DFT results

periclase (magnesia), complex formed by an oxygen vacancy and lithium replacing magnesium (VO–LiMg), charge +1, atom: Li with 5 O at 1.92 to 2.15 Å, part of the defect by r2SCAN => ground-state Bader charge of Li 0.85 e
Li-for-W substitution in amorphous W36Si14N50, unweighted average over sites by r2SCAN (remark: a learned potential made the glass) => Bader charge on the Li atom 0.87 e, V_Bader(Li) 3.1 Å3, magnetic moment per Li atom 0 μB, nearest-neighbor distance of Li 1.97 Å